hydrogen-terminated germanium (111) with one Ge-H bond per top-layer atom, etch step (*Ge)GeH3 → *GeH + GeH2(g) (GeH2 leaving), supercell cross-section 1.25 nm² by r2SCAN+rVV10 (remark: the saddle covers only part of the step) => dipole change Δμ per cell along the outward surface normal (TS minus starting surface) -0.13 e Å, q_Hirshfeld(reacting H, TS) -0.05 e
SiO₂(101) (α-cristobalite, 4.9 single silanols/nm²), reaction In-O-H* + SiMe3(NMe2) → In-O-SiMe3* + HNMe2 (next cycle's ligand exchange; following O-H* + InMe3 → O-InMe2* + CH4 and then O-InMe2* + H2O → O-InMe(OH)* + CH4 and then O-InMe(OH)* + H2O → O-In(OH)2* + CH4; the grafted In is bonded to one O and one OH of the surface), slab area 1.63 nm² per cell by r2SCAN+rVV10 (remark: the saddle covers only a later part of the step; the starting surface has a lower form) => outward dipole change Δμ per cell (TS − initial surface) 0.10 e Å